Calculated properties

With LDA, we obtain for InSiTe3 in C2/m a computed minimum direct band gap of 0.513 eV.
Calculations on CaGa2As2O7 in R32 with LDA yield an electron effective mass m* of 1.42 m_0.
With LDA, we obtain for Hf2PtNi in Amm2 a density of states within about 0.2 eV of the Fermi energy of 0.572 states/eV per atom and a mean Fermi speed of 3.717 10⁵ m/s.
With MACE-MPA-0 (machine-learned potential), we obtain for ordered Zr1.5Ti0.5N2O in Cm an incompressibility of 158 GPa.
Calculations on Al2Si2S3O3 in P1 with r2SCAN yield a harmonic average of the effective mass of holes over crystal directions of 1.255 m_0 and a Γ-point frequency of the computational cell's topmost phonon branch of 869.4 1/cm.
Calculations on Hf2Pd3Ag in P4mm (+1% strain along [001], no Poisson relaxation) with BEEF-vdW yield a density of states within about 0.2 eV of the Fermi energy of 0.394 states/eV per atom, an E_strained − E_unstrained of 1.179 meV per atom and a uniaxial stress (tension positive) of 2.081 GPa.
Calculations on Mg2NF in I41/amd with r2SCAN yield a computed minimum direct band gap of 2.977 eV.
With PBEsol, we obtain for ZrNb2W3 in P4/mmm a cell volume per atom of 17.1 Å3/atom.
Calculations on ZrMn2O6 in P-31m (using the TiMn2O6 cell parameters) with SevenNet-0 (machine-learned potential) (remark: without LO-TO splitting) yield a highest Γ-point phonon frequency of 731 1/cm.
Calculations on NaZnSO4F in C2/c with HSE06 yield a cell volume per atom of 11.8 Å3/atom.
Calculations on ordered Ca4NSbTe0.5Se0.5 in Amm2 with MACE-MPA-0 (machine-learned potential) yield a ΔH_f of -1.29 eV/atom.
Calculations on La2PTe in P4/mmm (using the La2AsTe cell parameters) with HSE06 yield a computed VBM–CBM gap of 0.00 eV.